Calculated properties

Fr2Mo2O7 in P-1
functional: r2SCAN
total magnetic moment per atom: 0.00 μB per atom

Mg-Cr-Pt compound MgCr₂Pt₉ in P4/mmm
functional: r2SCAN
bulk modulus: 226 GPa

CaB4O7 in Pmn21
functional: DD-r2SCANH
calculated band-gap energy: 10.70 eV

HoErTaB₆ (holmium erbium tantalum boride) in P6mm
functional: r2SCAN+rVV10
remark: 4f moments left out
total magnetic moment per atom: 0.00 μB per atom

strontium scandate in Fd-3m
functional: HSE06
calculated min. direct gap: 5.73 eV
calculated fundamental gap including spin–orbit effects: 5.31 eV

1T-molybdenum disulfide(10-12) surface
functional: r2SCAN+rVV10
remark: perhaps lowered by a distortion
surface energy γ: 0.31 J/m^2

Hf₂N₂Po in P-4m2
functional: r2SCAN
total magnetic moment per atom: 0.00 μB per atom

Pd₃AsS₅ in P2₁/c
functional: r2SCAN
crystal density: 4.70 g/cm3
energy above the convex hull of competing phases: 42 meV/atom
crystal binding energy relative to isolated atoms: 3.65 eV atom⁻¹